DFT results

According to r2SCAN+rVV10, an adatom of Al on free-standing monolayer GaSe (remark: not checked against measurements) has a binding energy of the free neutral atom to the sheet (positive if bound) of 0.83 eV.

At the r2SCAN+rVV10 level, an adatom of O on free-standing monolayer 1T-SnS2 (remark: the same atoms are lower as another defect; not checked against measurements) shows a binding energy of the free neutral atom to the sheet (positive if bound) of 3.59 eV.